First-principles data

At the HSEsol level, RbLaTl2Br6 [R3] shows a theoretical energy gap of 4.7 eV.
At the GGA-PBEsol level, La2Pd2GaAs [P-6m2] shows a single-crystal elastic constant C33 of 92.51 GPa, a single-crystal elastic constant C44 of 14.72 GPa, a ħω_p (directional average) of 3.351 eV, a ħω_p,ab of 3.598 eV, a Drude ħω_p (c-axis component) of 2.795 eV and a product of resistivity and electron mean free path, averaged over directions of 17.40 10⁻¹⁶ Ω m².
According to GGA-PBEsol, ZnSrCs2Br6 [Fm-3m] (remark: doubtful) has a harmonic mean of the directional hole effective masses of 1.259 mₑ.
At the rSCAN level, InPt4Sr [F-43m] shows a volume per atom of 19 A^3/atom.
According to PET-OMAD-S (machine-learned potential), InGaAg2Sr [Imm2] (remark: doubtful: it relaxed to a cell whose proportions differ from the given one's by over 8%) has a lowest ω_opt(Γ) (< 0 if imaginary) of 65.25 cm⁻¹.
According to GGA-PBEsol, BiCuSeO [P4/nmm] (at 6 GPa) has a ΔV/V_0 of -5.815 %.
At the HSE level, AuSr2Sb [P4/mmm] (remark: doubtful: it includes the strain energy of another functional's geometry) shows a heat of formation of -0.9 eV/atom.
According to GGA-PBEsol, AlGa2SbAs2 [Cm] has a polycrystalline longitudinal elastic wave velocity v_l of 4.794 km s⁻¹, a polycrystalline shear wave velocity of 2.753 km s⁻¹ and a Debye temperature Θ_D from the average sound velocity of 312.7 K.